Calculated properties

With DFT-PBEsol, we obtain for the (101) surface of FHSr (#129) (slab thickness = 13.3 Å) an ionization potential of 4.63 eV.

With DFT-PBEsol, we obtain for a neutral Ga_Sb center (site 4 of 4) in As2GaIn5Sb4 (#1) (36-atom cell, μi = μi(pure element)) a defect formation energy of 1.10 eV.

With DFT-r2SCAN, we obtain for an ultrathin sheet of Cl3In an electron affinity of 3.96 eV.

Calculations on the (001) surface of Mn2S4V (#12) (slab thickness = 15.6 Å) with DFT-HSE06 yield a computed band gap of 0.00 eV.

With r2SCAN+D3(BJ)-ATM, we obtain for the (010) surface of Cs4O4Rh (#12) (slab thickness = 9.9 Å) a largest spin moment on one atom of 1.449 μB.

With DFT (LDA), we obtain for the (11-20) surface of LiTl2GaF6 (P-3m1) (5.9 Å film) an ionization potential of 7.43 eV.

With DFT-PBEsol, we obtain for a neutral Pt_i center in Ge4Pt3RuSr2 (#115) (30-atom cell, μi = μi(pure element)) a defect formation energy of 1.69 eV.

With PET-OMAD-S (machine-learned potential), we obtain for a Bi_Si center (site 1 of 3) in Ni2PtSi3 (#160) (1/12 substitution) a substitution energy of 1.56 eV.

With SevenNet-0 (machine-learned potential), we obtain for Ta6Te3S (Amm2) (remark: doubtful: it includes the strain energy of another functional's geometry) an energy of mixing from Ta3Te2 and Ta3S2 in the I4/mmm structure of 2.925 meV/atom.

With DFT-PBEsol, we obtain for the (010) surface of PdPtSi2 (#26) (slab thickness = 12.0 Å) a work function of 4.82 eV.

With DFT-HSE06, we obtain for the (110) surface of Mg5Rh4In (P4/mmm) (4.4 Å film) a work function of 3.92 eV.

With r2SCAN+SOC, we obtain for a neutral La_Au center in AuLaYZn (#216) (32-atom cell, μi = μi(pure element)) a defect formation energy of 2.44 eV.